Simulation summary

Crystal	Symmetry	System	Theory	Remark	Result
ordered TiMoSe3.5Te0.5	Pm	-	HSE06	doubtful: it includes the strain energy of another functional's geometry	enthalpy of formation -0.76 eV atom⁻¹
Ag2In	-	(001)-oriented slab, about 12 Å thick ({0001} on the underlying hexagonal axes), with Sn for the outermost In	PBEsol	-	computed electronic band gap 0.00 eV
HfAu5Zn4	P4/mmm	-	r²SCAN	-	lattice parameter a 3.148 Å; unit-cell parameter c 16.46 Å
Ca3Cu7Zn2	C2/m	neutral point defect V_Cu (7-fold site), 36-atom cell, from the pure elements	LDA	doubtful: it includes the strain energy of another functional's geometry	E_f 1.02 eV